orthorhombic HfWSi (space group Pnma), neutral vacant W site, 24-atom cell, from the pure elements; PBEsol; formation energy: 2.32 eV
trigonal SrAuSi (space group P3m1), neutral vacant Si site, 54-atom cell, from the pure elements; WC (remark: doubtful: it includes the strain energy of another functional's geometry); formation energy: 1.40 eV